DFT results

## atomic O on Al(CH3)-precovered (5.9 nm⁻²) Al/Rh-terminated RhAl(110), simulation cell of 1.01 nm² in the surface plane
rev-vdW-DF2 results
remark: this method missed its lab check on clean surfaces; an adsorbed state may be short-lived
ΔEf [H2O(g)/H2(g) reference]: 0.65 eV
change in adsorbate binding energy from the clean surface (positive = weakened, negative = strengthened): 1.21 eV

## gallium on the aluminum site near the interface of a-Al2O3 on a-In3GaZn2O8, 4.4 Å into the amorphous Al2O3 from interface 2, at a site bonded to 5 O, Fermi level at the VBM of amorphous In3GaZn2O8, against α-Ga and fcc Al
HISS results
remark: one site in one model; a hybrid's energy for a metal is a doubtful reference; not checked against measurements
formation energy (q = 0): 3.11 eV

## Al(Me-amd)Cl adsorbed on Al/Cu-terminated θ-CuAl2(101), Me-amd: N,N'-dimethylacetamidinate
optB88-vdW//rev-vdW-DF2 results
remark: the same calculation in rev-vdW-DF2 missed its lab check
formation energy relative to Al(s), CH4(g), NH3(g), HCl(g) and H2(g): 0.71 eV

## Al(N(CH3)2)Cp adsorbed on Al/Cu-terminated η2-CuAl(001) (axes b < c < a)
rev-vdW-DF2 results
remark: this method missed its lab check
formation energy taking Al(s), CH4(g), NH3(g) and H2(g) as the reference states: 5.56 eV

## Ru(cyclo[C(CH2CH2)CHCHCHCHCH]) on O-precovered Ru(10-15) (13.3 O atoms/nm²), simulation cell of 1.35 nm² in the surface plane
rev-vdW-DF2 results
remark: this method missed its lab check on clean surfaces; the layer rearranges into a higher form than its reference, and a lower one may exist; the search may have missed a lower arrangement of the layer
formation energy relative to Ru(s), CH4(g) and H2(g): 7.62 eV
change in adsorbate binding energy from the clean surface (positive = weakened, negative = strengthened): 2.33 eV

## SiH3 adsorbed on Co/Si-terminated CoSi(100) precovered with 2.6 acac per nm², 1.56 nm² cell, acac: acetylacetonate
r²SCAN+rVV10//rev-vdW-DF2 results
remark: the same calculation in rev-vdW-DF2 missed its lab check on clean surfaces; the slab's lower magnetic state isn't used
ΔEf [SiH4(g)/H2(g) reference]: -0.45 eV

## SiHCl2 adsorbate on CoSi2(111) (Si termination) precovered with diisopropylacetamidinate at 1.3 nm⁻², 1.49 nm² cell, iPr-amd: N,N'-diisopropylacetamidinate
rev-vdW-DF2 results
remark: this method missed its lab check on clean surfaces
formation energy taking HCl(g), SiH4(g) and H2(g) as reference states: -2.73 eV

## CHCHCHCHCCC adsorbed on Mo(110) with an O precoverage of 10.7 nm⁻², simulation cell of 1.12 nm² in the surface plane
RPBE//rev-vdW-DF2 results
remark: the same calculation in rev-vdW-DF2 missed its lab check on clean surfaces; the layer rearranges into a higher form than its reference, and a lower one may exist; the layer has a lower arrangement that the search missed
ΔEf [CH4(g)/H2(g) reference]: 11.68 eV
change in adsorbate binding energy from the clean surface (positive = weakened, negative = strengthened): 3.62 eV

## SiICH3 adsorbed on Mo/Si-terminated tetragonal MoSi2(110)
r²SCAN+rVV10//rev-vdW-DF2 results
remark: the same calculation in rev-vdW-DF2 missed its lab check; some starts fell apart, so it may be short-lived
ΔE_form (ref. CH4(g), SiH4(g), HI(g), H2(g)): -1.78 eV

## N adatom on Ir(211) already carrying 3.7 CHC species/nm², simulation cell of 1.09 nm² in the surface plane
RPBE//rev-vdW-DF2 results
remark: the same calculation in rev-vdW-DF2 missed its lab check on clean surfaces; the search may have missed a lower arrangement of the layer
ΔEf [NH3(g)/H2(g) reference]: 1.29 eV
change in adsorbate binding energy from the clean surface (positive = weakened, negative = strengthened): 0.82 eV

## Ni(tmeda)(CH3)Cl adsorbed on Al-terminated NiAl(100), tmeda: tetramethylethylenediamine
r²SCAN+rVV10//rev-vdW-DF2 results
remark: the same calculation in rev-vdW-DF2 missed its lab check; a bond is so stretched that an adsorbate may be little more than its pieces
formation energy relative to Ni(s), CH4(g), NH3(g), HCl(g) and H2(g): 3.22 eV

## Pt(CO)(ads) on Pt(111)
rev-vdW-DF2 results
remark: this method missed its lab check
formation energy taking Pt(s), CH4(g), H2O(g) and H2(g) as the reference states: 1.72 eV

## F interstitial in 5:1:6 (In:Ga:Zn) amorphous In-Ga-Zn oxide, site where it relaxes to a fluoride ion in the -1 charge state, F coordinated to two Zn (2.07, 2.11 Å) and one In (2.19 Å), Fermi level at the CBM, referenced to ½F2
HISS results
remark: a learned potential made the glass; not checked against measurements; one site in one model
defect formation energy, q = -1: -3.93 eV

## O interstitial in 4:1:1 (In:Ga:Zn) amorphous In-Ga-Zn oxide, at a site where it rests at charge 0 as a peroxide ion, with O bonded to Ga at 2.00 Å, In at 2.26 Å, Zn at 2.30 Å, and O bonded to Zn at 1.99 Å, Ga at 2.03 Å, In at 2.28 Å, Fermi level at the conduction band minimum, against ½O2
HISS results
remark: a learned potential made the glass; not checked against measurements, and a related check on crystals missed; a single hole may be bound too weakly; one site in one model; includes a lasting rearrangement of the glass
defect formation energy, q = -1: -0.63 eV

## Al(C2H5)2 adsorbed on the Al/Ru-terminated RuAl(110) surface
rev-vdW-DF2 results
remark: this method missed its lab check
formation energy relative to Al(s), CH4(g) and H2(g): 0.92 eV

## HCO(ads) on Ni2Al3(10-11) with Al termination
RPBE//rev-vdW-DF2 results
remark: the same calculation in rev-vdW-DF2 missed its lab check
formation energy taking CH4(g), H2O(g) and H2(g) as reference states: 0.65 eV